Calculated properties

formula  space group  case  theory  remark  result
alpha-quartz GeO2  P3121  N on O's site, net spin 2 μB at charge +1 and 1 μB at charge 0  DD-r2SCAN  the same atoms are lower as another defect; from an extrapolated curve; such barriers missed their lab check, and real ones can be far lower  electron capture barrier Eb (classical, CCD, initial charge state q = +1) 1.37 eV; hole capture barrier Eb (classical, CCD, initial charge state q = 0) 0.30 eV
cleavage of Ni(CH2CHCH2)2* into Ni(CH2CHCH2)(CH2CHCH)* + H* on a NiSi2(111) slab terminated by Si and pre-covered by 5.2 CH2CHCH2 per nm²  -  lateral cell area: 1.15 nm²  harmonic transition-state theory on RPBE//rev-vdW-DF2  the surface itself rearranges; it may split as it lands; the layer has a lower arrangement that the search missed; the layer rearranges into a higher form than its reference, and a lower one may exist; the search may have missed a lower arrangement of the layer; may be too fast, as any rise to the separated fragments isn't counted; the reactant is unbound in this method, so this means little  log₁₀ of the forward rate constant kf (s⁻¹) at 200 °C -21.4; log₁₀ of the forward rate constant kf (s⁻¹) at 300 °C -16.0; log₁₀ of the forward rate constant kf (s⁻¹) at 400 °C -12.1
α-cristobalite SiO2(101) with 4.9 single silanols per nm²  -  reaction O-ZrI3* + H2O → O-ZrI2(OH)* + HI (co-reactant's ligand exchange; following O-H* + ZrI4 → O-ZrI3* + HI; the grafted Zr is bonded to one O and one OH of the surface), 1.63 nm² cell  r2SCAN+rVV10  -  vibrational zero-point contribution to the energy barrier from the adsorbed state -0.23 eV; zero-point energy correction to the transition-state energy relative to the separated reactants -0.13 eV; zero-point vibrational energy (ZPVE) correction to the energy of reaction, from separated reactants to separated products -0.09 eV
4H-SiC  -  beryllium-for-silicon substitution (BeSi), 4H polytype, charge -2, on the Si site with 4 C at 1.89 to 1.90 Å, atom: Si with 4 C at 1.83 to 1.91 Å, 3.0 Å from the defect  HSE06 ΔSCF on r2SCAN geometries  such values missed their lab check; the frozen core may make Si's shifts 10 to 20% too large  Si 2p core-level shift relative to the same site in the perfect crystal -0.98 eV; ΔEB(Si 2p) relative to the perfect-crystal Si site average -0.96 eV
the reaction MoCp2Cl2(g) + 5/4 HCOOH(g) → Mo(s) + 7/4 CpH(g) + 5/2 CO(g) + 2 HCl(g)  -  -  rev-vdW-DF2  this method missed its lab check, putting depositions too far uphill  electronic contribution to the reaction energy 4.12 eV; free energy change of the reaction at 200 °C, 1 bar of each gas 0.66 eV; free energy change of the reaction at 300 °C, 1 bar of each gas 0.03 eV; free energy change of the reaction at 400 °C, 1 bar of each gas -0.59 eV
oxygen interstitial near the heterointerface of an amorphous Al2O3 film on amorphous InGaZn4O7  -  d = 0.1 Å into a-Al2O3 from interface 1, configuration 2 O at q = +2 and 2 Al + 3 Zn at q = -2, EF − EV(a-InGaZn4O7) = 0, O2-molecule chemical potential  HISS  one site in one model; the defect moves or rebonds away from this site; not converged with the cell's size; not checked against measurements  ΔEf, charge state -1 3.24 eV
bare Au(111)  -  Cl atom (in Cl4Mo; bonded to Mo; Cl-Mo 2.31 Å) of the adsorbed product of the step MoCl5 → MoCl4* + Cl*, coverage 0.86 per nm²  r2SCAN ΔSCF on r2SCAN+rVV10 geometries  not checked against measurements; the real surface's full reconstruction is left out; the product may have lower forms  BE(Cl 2p3/2) + Φ(adsorbate-free surface) − BE(Cl 2p3/2, Cl bonded to H in HCl gas) -4.43 eV; Cl 2p3/2 BE shift, initial-state part (adsorbate-free surface WF added, reference: Cl bonded to H in gas-phase HCl) -0.13 eV; electronic relaxation part of the work-function-corrected chlorine 2p3/2 XPS shift vs. Cl attached to H in HCl vapour (Φ of the adsorbate-free surface added) -4.30 eV
Ag  Fm-3m, #225  free-standing (111) slab, 1.19 nm thick,, 5-atomic-layer slab, ordered Cl adsorption on the top side at a coverage of 6.9 × 10¹⁴ atoms/cm²  r2SCAN  not checked against measurements; the adsorbed atoms are so close that they probably repel and overlap  chlorine adsorption energy ΔE_ads per adatom (referenced to ½ Cl2, negative if favorable, without zero-point correction) -1.24 eV
near-interface C dangling bond (three C–Si back bonds) in model 3 of polar-face 4H-SiC/SiO2 after F addition  -  at a depth of 0.9 Å in 4H-SiC, measured from interface 2 between its C face (000-1) and SiO2  HSE06  one site in one model; the site was built around H, so may be tight; a lower structure may be missing; not checked against measurements  passivation energy (negative if exothermic) relative to molecular F2, for EF at the 4H-SiC mid-gap -2.63 eV; passivation energy using HF, liberating 1/2 H2, negative when exothermic, with EF at gap centre of 4H-SiC 0.27 eV
Ti5Si3  P63/mcm, #193  V_Ti–N complex, minimum-energy V_Ti site, N neighbors: 5 Ti  r2SCAN  -  d_min(N-Ti) 2.06 angstrom; distance from N to the nearest occupied ideal Ti lattice site 2.08 angstrom; d(N–nearest vacant Ti site) 2.4 angstrom
a-InGaZnO4 containing one V_O (cooling rate = 270 K/ps)  -  168-atom supercell, sample 8  HSE06 (relaxed in HSE06) + transition-state theory with r2SCAN prefactors  a learned potential made the glass; not checked against measurements; corrected for the glass's own relaxation  effective activation energy of defect diffusion, charge state +2, 100 to 400 °C 1.11 eV
gaseous SiH3(OSiMe3)  -  name: (trimethylsiloxy)silane  G0W0@ωB97X-D3(BJ)//ωB97X-D3(BJ)  not checked against measurements  vertical ionization energy from occupied level 11 (counted from the HOMO, degenerate levels as one) 22.2 eV; vertical ionization energy from occupied level 12 (counted from the HOMO, degenerate levels as one) 23.1 eV; vertical ionization energy from occupied level 13 (counted from the HOMO, degenerate levels as one) 30.5 eV
CoH(PF3)3* dissociation into CoH(PF3)2* and PF3* on the Co/Si-terminated CoSi2(110) surface  -  -  rev-vdW-DF2  this method missed its lab check  activation energy from the adsorbed reactant 0.81 eV
polar orthorhombic (Pca21) Hf0.5Zr0.5O2 with Er on 6.25% of the cation sites and compensating vacancies on 1.56% of the O sites  -  (111) film at -2% biaxial strain, one quasi-random Hf15Zr15Er2O63 cell, uniform polarization reversal through the tetragonal structure  PBEsol  not checked against measurements  polarization switching barrier 40.9 meV per formula unit; energy difference between the reversed and initial states at fixed dopant positions 16.4 meV per formula unit; ferroelectric polarization Ps along c, half of the total reversal 2P_s 52.6 μC/cm²
Ir at the coincidence interface of Mo(001) with TiN(001)  -  one solute atom per 0.79 nm², matched at 8:9 surface cells, rotated by 45°, TiN strained by -0.7% and -0.7%  r2SCAN  not checked against measurements; an idealized interface, with no sites tried inside the TiN  lowest segregation energy, referenced to a substitutional site in bulk Mo (negative values favour segregation) -2.59 eV
pristine Cu2O (111) facet  -  O atom (bonded to H and C) of intact adsorbed HCOOH, coverage 0.81 × 10¹⁴ cm⁻²  r2SCAN on r2SCAN+rVV10 geometries  another termination may be more stable; the surface is metastable, as it has a lower form; partly dissociated, with a bond stretched by over 18%; includes a rearrangement of the slab; less sure, as electrons probably drifted into a level that the hole pulls down  Bader charge on core-ionised O, counting the hole's positive charge -0.70 e; core-hole-induced increase in the adsorbate's Bader electron count (overestimates CT) 0.29
Cl_ads on the Se surface of free-standing monolayer 2H-MoSSe (Janus)  -  -  HSE06  not checked against measurements  E^f[D^0] with Cl2(g) as the reservoir 0.63 eV
cubic Y2O3  Ia-3  Ge on Y's site next to Ge on Y's site, charge +1, spin 1/2, on the Y site with 6 O at a mean 2.28 Å and the Y site with 6 O at a mean 2.28 Å, about C1 symmetry, nucleus: O with 1 Ge at 1.82 Å and 2 Y at 2.26 to 2.32 Å, 1.82 Å from the atom with the most spin  HSE06  this charge is never the stable one  a_iso(¹⁷O) -47.6 MHz; electron–nuclear dipolar coupling constant T for ¹⁷O (A∥ = A_iso + 2T) -15.2 MHz; quadrupolar coupling constant χ of oxygen-17 -5.42 MHz; asymmetry parameter of the electric-field-gradient (EFG) tensor 0.33; integrated spin magnetization in the atom's Voronoi volume 0.092 electrons; integrated s spin density inside the atomic PAW sphere 0.006 electrons
clean (001) face of HfO2 in the monoclinic phase  -  surface Hf atom (bonded to 6 O and H; 1.2 Å below the adsorbate-free surface's top heavy atom) beside intact adsorbed Si2H6, coverage 0.95 × 10¹⁴ cm⁻²  HSE06 ΔSCF on r2SCAN+rVV10 geometries  its lab check passed, but had no case like this; the surface is metastable, as it has a lower form; its calibration, in a metal, may not carry over; at best metastable, as a reacted form is lower; a bond of the surface opens; less sure for a transition metal in a compound  binding energy Eb of the hafnium 4f7/2 level with respect to the vacuum level of the surface without adsorbates (calibrated to one measured line) 22.11 eV
Si3H8 on Co/Si-terminated CoSi(100) in the presence of preadsorbed silicon (13.7 × 10¹⁴ atoms/cm²)  -  lateral cell area: 1.17 nm²  RPBE//rev-vdW-DF2  the same calculation in rev-vdW-DF2 missed its lab check on clean surfaces  adsorption energy ΔE_ads (exothermic negative) 0.29 eV
silicon nitride wet-etch step in which aqueous H3O⁺ breaks the Si-N bond of the model cluster SiF3-N(SiH3)2 by acid hydrolysis  -  4 additional explicit water molecules, 1 M etchant, associative mechanism  LC-ωPBE-D3(BJ)/SMD//B3LYP-D4  this method missed its lab check; probably too high, as the hydronium must stay beside the bond  ΔG(separated reactants → reactant complex) at 25 °C 33.0 kJ mol⁻¹; G(TS1) − G(separated reactants) for Si–O formation at 25 °C 47.4 kJ mol⁻¹; Gibbs free energy at 25 °C of adduct intermediate Int1 referenced to the infinitely separated reactants 32.8 kJ mol⁻¹; Gibbs energy ΔG at 25 °C of transition state 2 (2 hydrogen transfers) referenced to infinitely separated reactants 45.6 kJ mol⁻¹; ΔG(separated reactants → adduct Int2) at 25 °C 21.6 kJ mol⁻¹; ΔG(TS3, Si–N cleavage) vs. separated reactants at 25 °C 33.5 kJ mol⁻¹
beryllium-doped Zn0.67Mg0.33O, rocksalt phase, doping level 4.17% of cation sites  -  zero stress, one Zn30Mg16Be2O48 special quasirandom structure (SQS)  r2SCAN  not checked against measurements  unit-cell dimension a 4.242 angstrom
wurtzite GaN  P63mc  K on Ga's site, charge -1, spin 1/2, about Cs symmetry, nucleus: K with 5 N at 2.33 to 3.12 Å, part of the defect, 2.33 Å from the atom with the most spin  r2SCAN on HSE06 geometries  the isotropic part lacks core polarization  isotropic ³⁹K hyperfine coupling a 6.89 MHz; anisotropic ³⁹K hyperfine constant b (A∥ = a + 2b) 6.90 MHz
first intermediate in the aqueous cleavage of the Si-O bond of SiF3-OZr(OH)3 (a cluster model of a silicate of Zr) by OH⁻  -  3 further explicit waters, etchant at 1 mol/L, associative path; at this point: adduct  ωB97M-V/SMD//B3LYP-D4  -  Si-O WBO (bond to leaving group) 0.78; IAO net charge q(Si) of the central atom 1.97 e; net atomic charge of the leaving O from IAO population analysis -0.97 e
Sc/P co-substituted Pca2₁ HfO2 (Sc on 3.12% of cation sites, P on 3.12% of cation sites)  -  zero stress, one Hf30ScPO64 special quasirandom structure (SQS)  r2SCAN+rVV10  -  density (ρ) 10.093 g/cm³; effective frequency of the polar phonons 307 cm^-1
In-Ga-Zn oxide (amorphous, 5:1:3 metal atomic ratio)  -  O atom (bonded to 2 In and 1 Zn; 2.82 Å from the defect) at an O vacancy (charge +2; the missing O was bonded to 2 In and 2 Zn; nearest metals Zn at 2.4 Å, In at 2.6 Å, Zn at 2.6 Å, In at 2.7 Å and In at 3.3 Å)  LAK on r2SCAN geometries  such values missed their lab check; a learned potential made the glass; includes a lasting rearrangement of the glass  ¹⁷O quadrupolar coupling constant C_Q 5.59 MHz
Cu  Fm-3m, #225  (111) cleavage through a layer of substitutional Al on Cu sites, Al areal density 9.04 nm⁻², i.e. 1 per 2 in-plane primitive cells, uncharged cell, interlayer spacing 2.06 Å at the cut  r2SCAN  not checked against measurements  relaxed work of separation W_sep (both surfaces combined) 2.73 J/m2
the gas-phase oxygen transfer Ru(CH2CHCHCH2)(CO)2 + N2O → RuO(CH2CHCHCH2)(CO)2 + N2  -  -  PBE0-D3(BJ)//ωB97X-D3(BJ)  the same calculation in ωB97M-V missed its lab check on activation energies; a far lower saddle may exist  298 K activation enthalpy for the singlet channel measured from the separated-reactant asymptote 130.4 kJ mol⁻¹
otherwise chlorine-covered, 2×1-reconstructed (001) surface of silicon  -  reaction GeH3SiH3(g) → GeH2SiH3* + H* (dissociative adsorption) at the two atoms of one dimer (bare Si and bare Si), lateral cell size 2.36 nm²  r2SCAN+rVV10  -  vibrational zero-point contribution to the energy barrier from the adsorbed state 0.00 eV; zero-point energy correction to the transition-state energy relative to the separated reactants 0.00 eV; change in zero-point energy upon adsorption, before any reaction 0.01 eV; ZPE contribution to the product energy relative to the separated reactants 0.06 eV
TiAl  P4/mmm, #123  L1₀, uniaxial tension along [110], other stresses relaxed  r2SCAN  -  transverse strain ε_[001] under an applied tensile strain of 1% -0.4 %; transverse strain ε_[001] under an applied tensile strain of 2.5% -1.0 %; transverse strain ε_[001] under an applied tensile strain of 5% -2.2 %
amorphous gallium zinc oxide with an atomic Ga:Zn ratio of 1:2  -  nearest metal to an H on metal at interstitial H (charge -1)  LAK on r2SCAN geometries  such values missed their lab check; a learned potential made the glass; some sites include a lasting rearrangement of the glass; most sites probably have a lower form  mean absolute ⁶⁷Zn NQCC (C_Q) across 22 sites where that atom is Zn 21.5 MHz; minimum magnitude of the ⁶⁷Zn quadrupolar coupling constant C_Q over 22 sites where that atom is Zn 10.6 MHz; max abs(C_Q) of ⁶⁷Zn over 22 sites where the atom is Zn 36.5 MHz; SD (1σ) of abs(C_Q) for ⁶⁷Zn over 22 Zn sites 6.8 MHz; ⁶⁷Zn quadrupole coupling constant magnitude C_Q averaged over the 19 sites where the ⁶⁷Zn bonds to 3 O and 1 H 21.6 MHz; ⁶⁷Zn quadrupole coupling constant magnitude C_Q averaged over the 3 sites where the ⁶⁷Zn bonds to 4 O and 1 H 20.8 MHz
In-Ga-Zn oxide (amorphous, 1:3:2 metal atomic ratio)  -  O atom (bonded to 2 Ga and 1 Zn at 1.82 to 1.96 Å), no defects, quench #8  HSE06 on r2SCAN geometries  such values missed their lab check; a learned potential made the glass  ¹⁷O quadrupolar coupling constant C_Q 5.59 MHz